Calculated properties

Crystal; Space group; System; Functional; Result
monoclinic Y2MoO6; -; -; r2SCAN+U+rVV10; "G 59 GPa; E 155 GPa"
Sc2Zr3N4; C2/m; -; r2SCAN meta-GGA; B_0 198 GPa
ZrTiInN; P-3m1; (10-11) surface; r2SCAN meta-GGA; surface energy per unit area 1.59 J m-2
ZrTaN; P4/nmm; -; Ziman's formula (on r2SCAN's electron-phonon coupling, with PBEsol's spin-orbit correction); temperature coefficient of the phonon-limited resistivity at 300 K 0.410 % per K